DFT results

| Formula | Symmetry | Case | Functional | Lowest q = 0 optical phonon frequency ν_opt (minus sign if imaginary) [cm^-1] | Average ε∞ | experimental value |
|---|---|---|---|---|---|---|
| berndtite (tin(IV) sulfide) | P3̄m1 | -3.6% biaxial strain in the (0001) plane, other dimensions held | PBE+D3(BJ) | 212.8 | 8.282 | unstrained SnS2 (P-3m1): electronic permittivity 7.6 (in the basal plane, infrared reflectivity) |